According to r²SCAN, AlNbO4 (Cm) has an atomic volume of 12.0 A^3/atom.
According to r²SCAN, Hf₃ZnO (Cmcm, no. 63) has a density ρ of 12.67 g/cm³, a signed distance to the hull of all other phases (positive above) of 40 meV/atom, a cohesive energy of 5.91 eV/atom and a DOS(E_F) of 0.51 per eV per atom.
According to AMSET without the carriers' screening of phonons (r²SCAN's bands fitted to HSE06's, with spin-orbit coupling), Ag₂MgGeS₄ (I4̄, no. 82) has an electron mobility at 600 K (AMSET) of 67 cm2/V·s, a maximum n-type power factor at 600 K (AMSET) of 4.0 μW/(cm K²), an n-type Seebeck coefficient S (10¹⁹ cm⁻³, 600 K, AMSET) of -209 μV K⁻¹, a peak n-type ZT at 600 K with an assumed lattice thermal conductivity of 0.20, an AMSET electron mobility along the second-best axis at 600 K of 65 cm2/V·s and an intrinsic electron–polar-phonon scattering rate at 600 K of 93.1 per ps.
According to r²SCAN, the (102) surface of CoNiGa2 (P4/mmm) has a surface energy σ of 1.43 J/m2.
At the r²SCAN+U level, CuCo₂(PO₄)₂ (P2₁/c, no. 14) shows an atomic volume of 12.3 A^3/atom.
According to r²SCAN+rVV10, GeSiTe₃ (P3̄1m, no. 162) has a κ-weighted median phonon MFP (r2SCAN, BTE, 300 K) of 30.3 nm and a four-phonon contribution to the total scattering rate of heat-carrying phonons at 300 K (BTE, r2SCAN) of 6.0 %.
According to r²SCAN, Fe₃Al₂ (Fdd2, no. 43) has a magnetization M of 1.46 Bohr magnetons per atom.
At the r²SCAN level, Mg2InPN4 (Pmn21) shows an atomic volume of 11.9 A^3/atom.